Calculated properties

mBEEF gives the Mg<sub>2</sub>Ga<sub>2</sub>Al<sub>3</sub> (100) surface (space group #12) (9.5 Å film) a density of states within about 0.2 eV of the Fermi energy of 0.262 states/eV per atom.
DFT-HSE06 predicts that the LaCo<sub>2</sub> (11-20) surface (space group #191) (9.7 Å film) (remark: doubtful: the cells may be in different spin or electronic states, so their differences needn't come from the stated change) has a density of states within about 0.2 eV of the Fermi energy of 0.322 states/eV per atom, a degree of spin polarisation around E<sub>F</sub> of 15.62 % and a largest single-site spin moment (m<sub>max</sub>) of 1.965 μ_B.
DFT-PBEsol predicts that a (10-10) surface slab of Y<sub>3</sub>PTe<sub>2</sub> (about 11 Å thick (on the ordered crystal's own axes), with Se for the outermost Te) has a density of states within about 0.2 eV of the Fermi energy of 0.592 states/eV per atom.
DFT-r2SCAN gives the Mg<sub>2</sub>Ir<sub>3</sub>Sb (10-10) surface (space group #164) (11.5 Å film) a density of states within about 0.2 eV of the Fermi energy of 0.352 states/eV per atom.